Relaxed structures from a DFT study of Hf on Al's site next to interstitial H in Al2O3 (R-3c)

They can include metastable forms, forms that only their symmetry keeps from distorting, and reference structures, such as a clean host or a free molecule. Many lattices were held, and may come from another functional. Learned potentials proposed many of the starting structures, and made any amorphous part.

A supercell with the defect (75 Al, 1 H, 1 Hf and 114 O atoms, charge -2), relaxed in r2SCAN:
191
Lattice="4.7596 10.9917 -4.3321 7.1393 -9.6178 -4.3321 -11.8989 -1.374 -4.3321" pbc="T T T"
Al 0.001 0.003 -11.088
Al -0.002 -2.759 -10.594
Al -2.346 1.436 -10.646
Al 2.389 1.371 -10.589
O -3.287 0.095 -9.915
O -3.11 -5.41 -9.753
O -0.908 -4.161 -9.797
O -3.09 -2.918 -9.844
O -0.724 -1.242 -9.79
O 1.468 0 -9.75
O 6.221 0.006 -9.757
O -0.698 1.297 -9.797
O -3.104 2.882 -9.768
O -0.927 4.114 -9.75
O 1.644 -2.86 -9.744
O 4.023 -1.26 -9.726
O 4.022 1.26 -9.726
O 1.664 2.853 -9.746
O -3.13 5.383 -9.747
Al -2.456 -1.321 -9.195
Al -4.76 -5.526 -8.893
Al 0 -5.504 -8.908
Al 2.383 -1.374 -8.896
Al 7.139 -1.36 -8.914
Al -4.748 2.746 -8.911
Al 4.772 2.747 -8.908
Al 0.009 2.759 -8.903
Al -2.412 6.861 -8.89
Al 9.513 0.011 -8.463
Al -4.764 -8.267 -8.434
Al -2.399 -4.137 -8.414
Al 2.39 -4.123 -8.422
Al 0.044 0.041 -8.426
Al 4.769 0.008 -8.428
Al -2.381 4.135 -8.428
Al 2.392 4.118 -8.427
Al -4.774 8.239 -8.426
Al -4.717 -0.011 -8.308
H -3.618 -2.397 -7.729
O -3.831 -9.632 -7.595
O -1.649 -8.368 -7.581
O -6.416 -8.341 -7.601
O -4.037 -6.833 -7.571
O 0.734 -6.763 -7.592
O -6.249 -5.523 -7.598
O -1.454 -5.532 -7.591
O 3.313 -5.473 -7.573
O -4.059 -4.403 -7.567
O 0.774 -4.267 -7.569
O 5.496 -4.217 -7.575
O -1.441 -2.848 -7.621
O -6.431 -2.642 -7.562
O 3.124 -2.632 -7.58
O 7.867 -2.64 -7.599
O 0.96 -1.367 -7.593
O 5.686 -1.361 -7.567
O 10.437 -1.371 -7.605
O -6.545 -0.068 -7.64
O 3.127 -0.104 -7.573
O 7.868 -0.104 -7.592
O 0.795 1.536 -7.602
O 5.502 1.485 -7.571
O 10.263 1.497 -7.631
O -3.983 1.565 -7.599
O -6.218 2.757 -7.583
O -1.421 2.821 -7.575
O 3.325 2.758 -7.579
O 8.058 2.778 -7.636
O -4.037 4.041 -7.596
O 0.75 4.032 -7.574
O 5.492 4.019 -7.581
O -6.413 5.608 -7.591
O -1.669 5.596 -7.563
O 3.105 5.602 -7.573
O -3.864 6.866 -7.575
O -6.414 8.128 -7.587
O -4.033 9.716 -7.576
O -1.434 0.173 -7.507
O 0.902 6.847 -7.532
O -1.683 8.07 -7.497
Al 9.526 -2.767 -6.76
Al -7.156 -6.858 -6.745
Al -2.381 -6.889 -6.745
Al 2.382 -6.855 -6.745
Al -4.815 -2.802 -6.677
Al 0.079 -2.768 -6.719
Al 4.763 -2.741 -6.73
O -4.497 -0.811 -6.73
Al -7.16 1.382 -6.748
Al 2.407 1.387 -6.739
Al 7.158 1.413 -6.741
Al -2.313 1.489 -6.68
Al -4.768 5.497 -6.739
Al -0.015 5.491 -6.724
Al 4.757 5.499 -6.744
Al -2.374 9.619 -6.739
Hf -2.537 -1.396 -6.64
Al 2.367 -9.587 -6.374
Al -4.762 -5.534 -6.253
Al -0.006 -5.504 -6.263
Al 4.765 -5.485 -6.254
Al 2.396 -1.355 -6.254
Al 7.135 -1.383 -6.268
Al -9.521 2.737 -6.252
Al -4.749 2.758 -6.267
Al 0.046 2.777 -6.253
Al 4.774 2.752 -6.251
Al 2.369 6.868 -6.256
Al 7.126 6.869 -6.259
Al -7.201 -1.393 -6.236
Al -2.388 6.872 -6.236
O 4.021 -9.731 -5.449
O 1.646 -8.12 -5.417
O 6.404 -8.129 -5.427
O -0.914 -6.879 -5.416
O 3.843 -6.837 -5.412
O -3.104 -5.638 -5.404
O 1.65 -5.603 -5.416
O 6.414 -5.611 -5.418
O -5.556 -4.094 -5.41
O -0.715 -4.042 -5.379
O 4.035 -4.002 -5.415
O -8.125 -2.782 -5.413
O 1.505 -2.761 -5.423
O 6.224 -2.752 -5.409
O -10.265 -1.488 -5.407
O -0.635 -1.51 -5.422
O 4.046 -1.472 -5.409
O -7.897 0.115 -5.416
O 1.658 0.126 -5.419
O 6.47 0.104 -5.356
O -10.444 1.365 -5.419
O -5.686 1.36 -5.443
O 3.839 1.372 -5.432
O -7.866 2.628 -5.422
O 6.415 2.646 -5.414
O -3.1 2.73 -5.422
O 1.681 2.653 -5.414
O -5.485 4.233 -5.422
O 4.037 4.234 -5.414
O -0.713 4.257 -5.404
O -3.306 5.514 -5.402
O 1.466 5.496 -5.4
O 6.214 5.495 -5.42
O -0.737 6.759 -5.392
O 4.024 6.756 -5.419
O 6.383 8.342 -5.42
O 1.643 8.359 -5.427
O 3.832 9.614 -5.43
O -3.442 -2.876 -5.328
O -3.001 0.298 -5.334
O -0.857 1.483 -5.347
O -5.787 -1.641 -5.14
Al -4.729 -0.144 -4.949
Al 4.735 -8.244 -4.612
Al -2.395 -4.137 -4.563
Al 2.385 -4.124 -4.57
Al -9.523 -0.003 -4.568
Al -0.02 0.01 -4.607
Al 4.775 0.022 -4.557
Al 2.388 4.127 -4.566
Al -2.368 4.152 -4.563
Al 4.744 8.244 -4.58
Al 2.372 -6.862 -4.115
Al -0.012 -2.737 -4.103
Al 4.759 -2.749 -4.086
Al -7.111 1.346 -4.084
Al 2.378 1.369 -4.089
Al 0.007 5.503 -4.09
Al 4.767 5.494 -4.098
Al -4.811 -2.784 -4.029
Al -2.396 1.409 -4.039
O 3.095 -5.379 -3.254
O -1.664 -2.864 -3.253
O -4.032 -1.253 -3.301
O 3.112 5.376 -3.263
O 0.918 -4.116 -3.248
O 3.104 -2.864 -3.249
O 0.728 -1.268 -3.243
O -6.258 0.019 -3.2
O -1.44 0.01 -3.243
O 3.269 -0.021 -3.245
O -4.013 1.324 -3.201
O 0.742 1.264 -3.238
O -1.646 2.891 -3.23
O 3.088 2.868 -3.249
O 0.919 4.125 -3.246
Al -2.397 -1.363 -2.448
Al 2.355 -1.39 -2.405
Al 0.006 2.748 -2.412
Al -0.004 -0.003 -1.943
